DFT results

At the ωB97X-D3(BJ) level, the gas-phase ligand exchange ReCl5 + AlH(CH3)2 → ReHCl4 + Al(CH3)2Cl shows a length of the reacting Re–Cl bond in the first reactant of 2.29 Å, a Re–Cl Mayer bond order in the first reactant (reacting bond) of 1.04, a first reactant's Hirshfeld charge on rhenium of 0.46 e, a length of the aluminum–hydrogen bond that reacts in the second reactant of 1.59 Å, a MBO(Al–H) for the reacting bond in the second reactant of 0.94 and an Al Hirshfeld charge (reactant 2) of 0.55 e.

At the ωB97X-D3(BJ) level, the bimolecular gas-phase exchange ReCl5 + BH3 → ReHCl4 + BH2Cl shows a length of the reacting Re–Cl bond in the first reactant of 2.29 Å, a Re–Cl Mayer bond order in the first reactant (reacting bond) of 1.04, a first reactant's Hirshfeld charge on rhenium of 0.46 e, a length of the boron–hydrogen bond that reacts in the second reactant of 1.20 Å, a MBO(B–H) for the reacting bond in the second reactant of 0.98 and a B Hirshfeld charge (reactant 2) of 0.18 e.

According to ωB97X-D3(BJ), the bimolecular gas-phase exchange ReF6 + SiCl4 → ReClF5 + SiCl3F has a newly formed Re–Cl bond distance in product 1 of 2.24 Å, a Re–Cl Mayer bond order in the first product (new bond) of 1.22, a q_Re (Hirshfeld, product 1) of 0.84 e, a r_Si–F (new bond in product 2) of 1.58 Å, a Mayer's bond order for the new silicon-fluorine bond in the second-listed product of 1.18 and a Hirshfeld partial charge q(Si) in the second product of 0.42 e.